* RuO4 on H-covered Ru(0001) (θ_H = 1 ML, fcc hollows), coverage 0.99 per nm², reacted: RuO4H (with H from the surface, on Ru): r2SCAN+rVV10 (remark: not checked against measurements; other products may be lower) reactive adsorption energy from the gas (negative if exothermic) -2.22 eV
* surface reaction CH3CH(CH3)NC(CH3)(O)NCH(CH3)CH3_ads → CH3CH(CH3)NC(CH3)O_ads + CH3CH(CH3)N_ads over Cu(111): r2SCAN+rVV10//rev-vdW-DF2 (remark: the same calculation in rev-vdW-DF2 missed its lab check) activation barrier from the adsorbed reactant 0.22 eV
* the reaction SiI* + H* → HI* + Si* on Si-terminated hexagonal MoSi2(10-11): harmonic transition-state theory on r2SCAN+rVV10//rev-vdW-DF2 (remark: the same calculation in rev-vdW-DF2 missed its lab check on barriers; no saddle was found on the path) log10 of the forward rate constant in s⁻¹ (200 °C, per site at unit coverages) -5.8, log10 of the forward rate constant in s⁻¹ (300 °C, per site at unit coverages) -2.2, log10 of the forward rate constant in s⁻¹ (400 °C, per site at unit coverages) 0.3, log10 of the backward rate constant in s⁻¹ (300 °C, per site at unit coverages) 9.6
* CH3CHCH2(ads) → CH3CHCH(ads) + H(ads) on Ni-terminated δ-Ni2Si(100) (axes b < a < c): rev-vdW-DF2 (remark: not checked against measurements) reaction energy (each species adsorbed separately) 0.47 eV
* CsCl-type IrAl(110) / 4 atomic planes of bcc Ta(110) / CsCl-type IrAl(110) junction, listed from the bottom up, matched at 4:6:4 surface cells, strained by up to 3.1%, each crystal's close-packed rows turned from the last one's by 16° then 16°: PBEsol with spin–orbit coupling + Landauer transport (remark: the same calculation in r2SCAN missed its lab check on sharp joins of pure metals; an idealized interface) specific resistance 11.5 fΩ m², mean electron reflection probability 78.5 %, Landauer conductance per area 0.06845 ×10¹⁵ S/m²
* BH(ads) → B(ads) + H(ads) on Ir(211) at 14.6 nm⁻² F precoverage, 1.09 nm² cell: r2SCAN+rVV10//rev-vdW-DF2 (remark: the same calculation in rev-vdW-DF2 missed its lab check on clean surfaces' barriers; the layer has a lower arrangement that the search missed; the layer rearranges into a lower form than its reference; the clean surface's value is doubtful) energy of the transition state less that on the clean surface, both relative to the gas 2.10 eV
* amorphous InGaZnO4 of low density (4.75 g/cm³), Zn atom (bonded to 4 O; 2.86 Å from the defect) at an O vacancy (charge +2; the missing O was bonded to 1 Ga and 2 Zn; nearest metals Ga at 2.5 Å, Zn at 2.8 Å, Zn at 2.9 Å, In at 3.0 Å and Ga at 3.7 Å): HSE06 on r2SCAN geometries (remark: such values missed their lab check; a learned potential made the glass) quadrupole coupling C_Q of ⁶⁷Zn 27.5 MHz
* gas-phase reaction Hf(N(CH3)2)4 + SiH3NHSiH3 → Hf(N(SiH3)2)(N(CH3)2)3 + HN(CH3)2, second reactant: a molecular model of an imide bridge; surface modeled: silicon nitride: ωB97X-D3(BJ) Hf-N distance (new bond in the first product) 2.09 Å, Hf-N Mayer bond order (new bond in the first product) 0.88, Hirshfeld charge on the Hf in the first product 0.72 e, H-N distance (new bond in the second product) 1.01 Å, H-N Mayer bond order (new bond in the second product) 0.98
* W (110), bare, ZrCl4 adsorbed, 1.13 nm² cell, gas at 10 Pa: transition-state theory on r2SCAN+rVV10 (remark: the adsorbed molecule has a nearly broken bond) log10 of the equilibrium fractional coverage by the intact molecule, ignoring reactions (250 °C) 0.0
* amorphous In-Ga-Zn oxide (In:Ga:Zn = 1:1:4), H that isn't a hydroxyl's at interstitial H (charge 0; with a neutral H atom or a hole on O): r2SCAN meta-GGA (remark: a learned potential made the glass; such forms are almost never the stable ones; most sites ionize in HSE06) isotropic ¹H hyperfine coupling (mean over 8 sites) 671 MHz, isotropic ¹H hyperfine coupling (lowest of 8 sites) 405 MHz, isotropic ¹H hyperfine coupling (highest of 8 sites) 981 MHz, scatter (1σ) of the isotropic ¹H hyperfine coupling (over 8 sites) 200 MHz
* gas-phase dissociative ionization e⁻ + Ni(CO)2(CNMe) → Ni(CO)(CNMe) + CO⁺ + 2 e⁻, CNMe: methyl isocyanide: ωB97M-V//ωB97X-D3(BJ) (remark: not checked against measurements) thermochemical threshold energy at 0 K 15.45 eV
* free-standing (001) slab of nonpolar orthorhombic (Pbcn) HfO2 with 5 cation layers, indexed on a 4.9 × 5.7 × 5.2 Å cell, bare: r2SCAN+rVV10 (remark: not checked against measurements) surface stress along the cell's 4.90 Å edge (positive if tensile) 1.22 N/m, surface stress perpendicular to the cell's 4.90 Å edge (positive if tensile) -1.11 N/m, magnitude of the shear surface stress along the cell's 4.90 Å edge 0.01 N/m
* the reaction CH3CHCH2* → CH3CHCH* + H* on Ni(111): RPBE//rev-vdW-DF2 activation barrier from the adsorbed reactant 0.61 eV, energy of the transition state relative to the gas-phase reactant 0.55 eV
* chlorine interstitial (Cl_i) in amorphous In-Ga oxide with In:Ga = 2:1, charge -1, as a chloride ion, with Cl bonded to In at 2.61 Å, In at 2.61 Å, In at 2.89 Å: r2SCAN meta-GGA (remark: a learned potential made the glass) highest harmonic wavenumber of the defect's atoms, with the host held 263 cm-1, Bader charge of that Cl -0.68 e
* ZrO2:Ca (Pca2₁, 3.12% cation-site substitution, 1.56% of O sites vacant for charge balance), (001) film at +3% biaxial strain, one quasi-random Zr31CaO63 cell, single domain, axis 1 the long one and 3 along the polarization as counted from fluorite: DFT-LDA (remark: not checked against measurements) elastic constant C11 238 GPa, elastic constant C22 338 GPa, elastic constant C33 318 GPa, elastic constant C23 103 GPa, elastic constant C13 77 GPa, elastic constant C12 65 GPa
* (101) face of alpha-cristobalite SiO2 carrying 4.9 hydroxyls per square nanometre as single silanols, surface O atom (bonded to Si, and to Si of the adsorbate; 0.1 Å above the adsorbate-free surface's top heavy atom) beside the adsorbed product of the step O-SiMe2(NMe2)* → O-SiHMe2* + MeN=CH2 (earlier: SiMe2(NMe2)2 binds at O-H and loses NMe2 as HNMe2), coverage 0.61 per nm²: r2SCAN on r2SCAN+rVV10 geometries (remark: the product may have lower forms) Bader charge of O (ground state) -1.63 e, Bader charge of O (with the core hole, counting its charge) -0.91 e
* 180° domain wall on the (110) plane of Pca2_1 ZrO2, with the tetragonal pattern reversed and the polar layers in register: DFT (PBEsol) (remark: not checked against measurements) wall energy 154.2 mJ/m², barrier for the whole wall to move one step (with oxygen crossing the cation plane) 38.7 mJ/m², change in polarization across the wall (with oxygen crossing the cation plane) 132.6 μC/cm²
* reaction Ti(CH3)2(Cp)* → Ti(CH3)2* + (Cp)* on Si-terminated C54-TiSi2(111): RPBE//rev-vdW-DF2 (remark: the path may rise further; only an estimate, as no saddle converged) activation barrier from the adsorbed reactant 1.36 eV
* reaction Ti(N(CH3)2)2(Cp)* → Ti(N(CH3)2)2* + (Cp)* on Al-terminated Al3Ti(110): rev-vdW-DF2 (remark: this method puts whole depositions too far uphill) reaction energy (each species adsorbed separately) 0.51 eV
* wurtzite ZnO (space group P63mc), Al_Zn center, in its lowest form at each charge: HSE06 hybrid DFT (remark: not checked against measurements) relaxation volume (charge +1, Fermi level at the valence band top) -2.3 Å³, relaxation volume (charge +1, Fermi level at the conduction band bottom) 0.3 Å³, slope of the formation energy with tensile biaxial strain in the (001) plane (charge +1, Fermi level at the valence band top) 9 meV/%, slope of the formation energy with tensile strain under uniaxial stress along [100] (charge +1, Fermi level at the valence band top) 2 meV/%
* (111)-oriented CoSi2 with a bare surface ending in the atomic planes Si, Co, Si, Ti atom (in Cl3Ti; bonded to 3 Cl, and to 4 Si and 3 Co of the surface) of reacted TiCl4 (split into Cl3Ti (on Co and Si) and Cl (on Co and Si)), coverage 0.91 per nm²: r2SCAN on r2SCAN+rVV10 geometries (remark: other products may be lower) Bader charge of Ti (ground state) 1.64 e, Bader charge of Ti (with the core hole, counting its charge) 1.25 e, adsorbate's gain of Bader electrons with the core hole (which overstates the charge transfer) 1.31
* gaseous HfCl3I⁻, doublet, anion of: trichloroiodohafnium: ωB97X-D3(BJ) Hirshfeld charge on the Hf atom 0.31 e, Hirshfeld charge on each Cl atom -0.33 e, Hirshfeld charge on the I atom -0.34 e, Hirshfeld spin population on the Hf atom 0.83, Hirshfeld spin population on each Cl atom 0.04, Hirshfeld spin population on the I atom 0.06
* gas-phase dissociative ionization e⁻ + IrCp(NH3) → Ir(NH3)⁺ + Cp + 2 e⁻: B2GP-PLYP-D3(BJ)//ωB97X-D3(BJ) (remark: not checked against measurements) thermochemical threshold energy at 0 K 10.58 eV
* wurtzite AlN co-doped with Mg (8.33% of cation sites) and Zr (8.33% of cation sites), (0001) film at -2% biaxial strain, one quasi-random Al40Mg4Zr4N48 cell: r2SCAN+rVV10 volume per cation site 21.27 Å³, c/a ratio 1.632, mean internal parameter u 0.3795, mean in-plane stress (positive if tensile) -8.8 GPa